When orthorhombic strontium lanthanum oxide SrLa2O4 in Pnma, #62 is calculated with r²SCAN, the K_0 is 86 GPa.

When the (101) face of orthorhombic aluminum vanadium oxide Al2VO4 in Imma, #74 is calculated with r²SCAN, the surface energy per unit area is 0.97 J m-2.

When orthorhombic calcium aluminum germanide Ca3Al2Ge2 in Immm, #71 is calculated with r²SCAN, the ΔE_f is -0.61 eV per atom.

We ran r²SCAN on the (001) face of tetragonal Ge3 Sb5 Ti4 in P-42m, #111 (slab: large) and found that its fluorine adsorption energy calculated with the r²SCAN functional is -0.76 eV.

We ran r²SCAN on tetragonal Ta8Re4Au3 intermetallic in I4/mmm, #139 and found that its atomic volume is 16.8 Å^3/atom.

When triclinic Cd3 F6 S1 Sn1 in P1, #1 is calculated with r²SCAN, the shear modulus μ is 19 GPa and the Young's modulus (Y) is 49 GPa.

We ran r²SCAN on monoclinic nickel platinum telluride NiPt2Te3 in C2/m, #12 and found that its net spin moment is 0.00 μB per atom.

When H in an interstitial position in rhombohedral BSe (boron monoselenide) in R3m, #160 is calculated with r2SCAN+rVV10, against HSE06's band edges, the depth of the donor charge transition level from the CBM is 1.54 eV, the defect acceptor level above the valence band edge is 1.11 eV, the trap depth of the deepest defect level, relative to the nearest band edge is 1.11 eV and the E_f(H_i⁺, E_F = E_VBM) is 1.28 eV.

When Sr3GeO5 in P4/ncc is calculated with r2SCAN+U ΔSCF, scaled to measurement, the estimated energy of the first Ce³⁺ 4f–5d absorption band is 3.01 eV.

When LiLa6Al3Se14 in P3 is calculated with HSE, the computed band gap is 2.80 eV.

We ran r²SCAN on hexagonal Mo4Co3 intermetallic in P6/mmm, #191 and found that its K_0 is 249 GPa.

We ran the filling of voids (a learned potential's choice of filling) on triclinic Ba1 K2 O16 P4 V2 in P-1, #2 (element: Li) and found that its number of Li atoms inserted per formula unit is 2.

When Tl2Si2O7 in C2/m is calculated with r²SCAN (remark: no self-trapped carrier was found), the energy gain on self-trapping of an excess electron is 0.00 eV.

When the (01-15) face of rhombohedral rhodium germanide Rh5Ge3 in R-3m, #166 is calculated with r²SCAN, the vacuum work function is 4.77 eV.

When tetragonal Cs2 F5 Gd1 H1 Na1 in I4mm, #107 is calculated with r²SCAN, the density is 4.75 g/cm³, the decomposition energy (negative if stable) is 17 meV atom⁻¹ and the cohesive energy of the solid is 4.34 eV per atom.

When orthorhombic Cu2 Mg1 Se4 Si1 in Pmn2_1, #31 is calculated with HSE, the computed band gap is 2.15 eV.

When triclinic indium bismuth oxide In31Bi29O in P1, #1 is calculated with r2SCAN+rVV10, the atomic volume is 30.1 Å^3/atom.

When trigonal As3 C13 Cs2 in P-3, #147 is calculated with r2SCAN+rVV10, the net spin moment is 0.00 μB per atom.

We ran r²SCAN on rhombohedral Ca4 F30 Ge4 Sn1 Ti1 in R-3, #148 and found that its atomic volume is 14.6 Å^3/atom.

When the (20-1) face of monoclinic indium selenide In5Se in C2/m, #12 is calculated with RPBE (remark: on the In side of (20−1), nearest to In), the RPBE dissociative adsorption energy of CO2 (adjacent fragments) is 1.07 eV.

When the (211) face of cubic As2 Mg4 Te1 in Fd-3m, #227 is calculated with r2SCAN+rVV10, the surface energy per unit area is 0.84 J m-2.

When the (110) surface of PbSn3O8 in C2/c is calculated with band alignment in G0W0 (on r2SCAN's bands), the IP (G0W0, most stable surface) is 8.80 eV and the depth of the G0W0 quasiparticle conduction band edge below the vacuum level is 6.33 eV.

When rhombohedral potassium molybdenum oxide K3Mo4O12 in R-3, #148 is calculated with r2SCAN+U (remark: the magnetic order is undecided), the maximum atomic magnetic moment μ_max is 1.69 μB, the spontaneous magnetization is 0.11 T and the magnetic energy difference ΔE = E_other − E_FM (lowest-energy other order) is 0.0 meV per magnetic atom.

We ran G0W0 from r2SCAN (with r2SCAN's spin-orbit coupling added) on tetragonal Sr3Al2O6 (tristrontium aluminate) in I4/mmm, #139 and found that its computed minimum direct gap minus fundamental gap from G0W0 with spin-orbit coupling is 0.20 eV.